Computed values

rhombohedral Li2Ca2N (R-3m) by r2SCAN+rVV10 => least plasma energy over polarisations 1.91 eV, ratio of the second-greatest to the greatest of the three principal plasma energies 1, share of sunlight that a flat surface absorbs 38 %, transmittance of daylight through a film 10 nm thick 82 %, plasmonic quality −ε1/ε2 at 1064 nm 0.00, reflectance at 1064 nm 81 %